Calculated properties

* 3C-SiC (space group F-43m), interstitial Ni, neutral, 1e20 defects/cm³: HSE06 (partly with r2SCAN force constants) + T-matrix and Boltzmann transport (remark: the same calculation in r2SCAN missed its lab check; may not be converged in the phonon mesh) reduction of the lattice thermal conductivity at 300 K 55 %, added thermal resistivity at 300 K 2.2 m K/kW
* zinc-blende AlAs (space group F-43m), copper at an interstitial site, 1E20 defects/cc, defect charge +1, free-carrier scattering off: r2SCAN + T-matrix and Boltzmann transport (remark: this method missed its lab check on dopants that give free carriers; the defect's scattering is probably a little low) reduction of the lattice thermal conductivity at 300 K 67 %, added thermal resistivity at 300 K 20 m K/kW
* beta-Si3N4, titanium atom occupying a silicon lattice site, charge state 0, defect concentration 1×10²⁰ cm⁻³, orientational average: r2SCAN + T-matrix and Boltzmann transport (remark: this method missed its lab check; this method makes the pure crystal's conductivity far too high; a defect's relative effect may be much too large) reduction of the lattice thermal conductivity at 300 K 48 %
* AlSb (space group F-43m), As on Sb's site, neutral, 1e20 defects/cm³: PBEsol (partly with r2SCAN force constants) + T-matrix and Boltzmann transport (remark: the same calculation in r2SCAN missed its lab check) reduction of the lattice thermal conductivity at 300 K 24 %, added thermal resistivity at 300 K 7.8 m K/kW
* α-Al2O3 (space group R-3c), Sn on Al's site, charge -1, no free-carrier scattering, 1e20 defects/cm³, averaged over directions: HSE06 (partly with r2SCAN force constants) + T-matrix and Boltzmann transport (remark: the same calculation in r2SCAN missed its lab check on dopants that give free carriers; the defect's scattering is probably a little low; may not be converged in the phonon mesh) reduction of the lattice thermal conductivity at 300 K 32 %, added thermal resistivity at 300 K 13 m K/kW
* zinc-blende GaAs, boron at an interstitial site, 1E20 defects/cc, defect charge +1, free-carrier scattering off: HSE06 (partly with r2SCAN force constants) + T-matrix and Boltzmann transport (remark: the same calculation in r2SCAN missed its lab check on dopants that give free carriers; the defect's scattering is probably a little low; from a small supercell, whose images affect the defect strongly) reduction of the lattice thermal conductivity at 300 K 49 %, added thermal resistivity at 300 K 21 m K/kW
* zinc-blende Ge0.5Si0.5, antimony atom occupying a silicon lattice site, modeled as ordered, q = +1 defects at 1E20/cm³, no phonon scattering by electrons or holes: HSE06 (partly with r2SCAN force constants) + T-matrix and Boltzmann transport (remark: the same calculation in r2SCAN missed its lab check on dopants that give free carriers; the real, disordered material conducts heat much less well) reduction of the lattice thermal conductivity at 300 K 58 %, added thermal resistivity at 300 K 10 m K/kW
* cubic diamond (C), magnesium at an interstitial site, N_defect = 1E+20 cm-3, zero defect charge: r2SCAN + T-matrix and Boltzmann transport (remark: this method missed its lab check) reduction of the lattice thermal conductivity at 300 K 80 %, added thermal resistivity at 300 K 1.7 m K/kW
* monoclinic ZrO2 (space group P2_1/c), gallium atom occupying a zirconium lattice site, -1 charge state, 1 × 10²⁰ defects per cm³, excluding scattering by free carriers, isotropic average: HSE06 (partly with r2SCAN force constants) + T-matrix and Boltzmann transport (remark: the same calculation in r2SCAN missed its lab check on dopants that give free carriers; the defect's scattering is probably a little low; the host's anharmonic force constants fit less well than usual) reduction of the lattice thermal conductivity at 300 K 14 %, added thermal resistivity at 300 K 15 m K/kW
* beta-Ga2O3 (space group C2/m), S on O's site, threefold (two octahedral Ga neighbors) O site, neutral, 1e20 defects/cm³, averaged over directions: r2SCAN + T-matrix and Boltzmann transport (remark: this method missed its lab check; probably a little high, from the phonon mesh) reduction of the lattice thermal conductivity at 300 K 7.2 %, added thermal resistivity at 300 K 4.1 m K/kW
* wurtzite AlN (space group P63mc), Zr on Al's site, charge +1, no free-carrier scattering, 1e20 defects/cm³, averaged over directions: r2SCAN + T-matrix and Boltzmann transport (remark: this method missed its lab check on dopants that give free carriers; the defect's scattering is probably a little low) reduction of the lattice thermal conductivity at 300 K 59 %, added thermal resistivity at 300 K 4.2 m K/kW
* diamond cubic Si (space group Fd-3m), S on Si's site, charge +1, 1 unpaired electron, no free-carrier scattering, 1e20 defects/cm³: HSE06 (partly with r2SCAN force constants) + T-matrix and Boltzmann transport (remark: the same calculation in r2SCAN missed its lab check on dopants that give free carriers; leaves out scattering by the defect's spin or reorientation; from a small supercell, whose images affect the defect strongly) reduction of the lattice thermal conductivity at 300 K 63 %, added thermal resistivity at 300 K 9.7 m K/kW
* α-BeO, O vacancy, +2 charge state, 1 × 10²⁰ defects per cm³, excluding scattering by free carriers, isotropic average: PBEsol (partly with r2SCAN force constants) + T-matrix and Boltzmann transport (remark: the same calculation in r2SCAN missed its lab check on dopants that give free carriers; the defect's scattering is probably a little low; a lower structure may have been missed; this charge state may not be the stable one) reduction of the lattice thermal conductivity at 300 K 55 %, added thermal resistivity at 300 K 3.3 m K/kW
* zinc-blende InP (space group F-43m), gadolinium atom occupying an indium lattice site, N_defect = 1E+20 cm-3, zero defect charge: PBEsol (partly with r2SCAN force constants) + T-matrix and Boltzmann transport (remark: the same calculation in r2SCAN missed its lab check) reduction of the lattice thermal conductivity at 300 K 62 %, added thermal resistivity at 300 K 32 m K/kW
* zinc-blende InAs (space group F-43m), boron atom occupying an indium lattice site, N_defect = 1E+20 cm-3, zero defect charge: r2SCAN + T-matrix and Boltzmann transport (remark: this method missed its lab check; the host's gap nearly or wholly closes in this functional) reduction of the lattice thermal conductivity at 300 K 38 %, added thermal resistivity at 300 K 25 m K/kW
* rutile SnO2 (space group P4_2/mnm), zirconium atom occupying a tin lattice site, charge state 0, defect concentration 1×10²⁰ cm⁻³, orientational average: r2SCAN + T-matrix and Boltzmann transport (remark: this method missed its lab check) reduction of the lattice thermal conductivity at 300 K 7.3 %, added thermal resistivity at 300 K 1.7 m K/kW
* cubic BN, nickel at an interstitial site, N_defect = 1E+20 cm-3, zero defect charge: r2SCAN + T-matrix and Boltzmann transport (remark: this method missed its lab check; rough, as a distortion around the defect is nearly unstable) reduction of the lattice thermal conductivity at 300 K 77 %, added thermal resistivity at 300 K 4.2 m K/kW
* bixbyite In2O3, magnesium at an interstitial site, 1E20 defects/cc, defect charge +2, free-carrier scattering off: HSE06 (partly with r2SCAN force constants) + T-matrix and Boltzmann transport (remark: the same calculation in r2SCAN missed its lab check on dopants that give free carriers; the defect's scattering is probably a little low) reduction of the lattice thermal conductivity at 300 K 14 %, added thermal resistivity at 300 K 13 m K/kW
* MgO (space group Fm-3m), Nb on Mg's site, charge +3, no free-carrier scattering, 1e20 defects/cm³: PBEsol (partly with r2SCAN force constants) + T-matrix and Boltzmann transport (remark: the same calculation in r2SCAN missed its lab check on dopants that give free carriers; the defect's scattering is probably a little low) reduction of the lattice thermal conductivity at 300 K 33 %, added thermal resistivity at 300 K 9.0 m K/kW
* zinc-blende BAs, hydrogen atom occupying an arsenic lattice site, neutral charge state, relaxed off-site H, defect density 1e20 cm^-3: HSE06 (partly with r2SCAN force constants) + T-matrix and Boltzmann transport (remark: the same calculation in r2SCAN missed its lab check; from a small supercell, whose images affect the defect strongly) reduction of the lattice thermal conductivity at 300 K 94 %, added thermal resistivity at 300 K 9.0 m K/kW
* ZnInGaO4 (space group R3m), Sc on Zn's site, ordered model, charge +1, no free-carrier scattering, 1e20 defects/cm³, averaged over directions: r2SCAN + T-matrix and Boltzmann transport (remark: this method missed its lab check on dopants that give free carriers; the defect's scattering is probably a little low; the real, disordered material conducts heat much less well; probably a little high, from the phonon mesh) reduction of the lattice thermal conductivity at 300 K 4.5 %, added thermal resistivity at 300 K 1.9 m K/kW
* zinc-blende GaP (space group F-43m), oxygen at an interstitial site, N_defect = 1E+20 cm-3, zero defect charge: HSE06 (partly with r2SCAN force constants) + T-matrix and Boltzmann transport (remark: the same calculation in r2SCAN missed its lab check; rough, as an atom is too loosely held to be harmonic) reduction of the lattice thermal conductivity at 300 K 55 %, added thermal resistivity at 300 K 11 m K/kW
* zinc-blende AlP (space group F-43m), Cl on P's site, charge +2, no free-carrier scattering, 1e20 defects/cm³: r2SCAN + T-matrix and Boltzmann transport (remark: this method missed its lab check on dopants that give free carriers; the defect's scattering is probably a little low) reduction of the lattice thermal conductivity at 300 K 51 %, added thermal resistivity at 300 K 10 m K/kW
* zincite (ZnO), molybdenum atom occupying a zinc lattice site, +4 charge state, 1 × 10²⁰ defects per cm³, excluding scattering by free carriers, isotropic average: r2SCAN + T-matrix and Boltzmann transport (remark: this method missed its lab check on dopants that give free carriers; the defect's scattering is probably a little low; the change in the bonds probably reaches beyond the atoms calculated; rough, as a distortion around the defect is nearly unstable) reduction of the lattice thermal conductivity at 300 K 64 %, added thermal resistivity at 300 K 36 m K/kW
* argutite (GeO2), sulfur atom occupying an oxygen lattice site, charge state 0, defect concentration 1×10²⁰ cm⁻³, orientational average: HSE06 (partly with r2SCAN force constants) + T-matrix and Boltzmann transport (remark: the same calculation in r2SCAN missed its lab check) reduction of the lattice thermal conductivity at 300 K 21 %, added thermal resistivity at 300 K 4.9 m K/kW
* zinc-blende BP, tantalum atom occupying a boron lattice site, charge state 0, 2 unpaired spins, defect concentration 1e20 cm⁻³: PBEsol (partly with r2SCAN force constants) + T-matrix and Boltzmann transport (remark: the same calculation in r2SCAN missed its lab check; leaves out scattering by the defect's spin or reorientation; from a small supercell, whose images affect the defect strongly) reduction of the lattice thermal conductivity at 300 K 79 %, added thermal resistivity at 300 K 7.7 m K/kW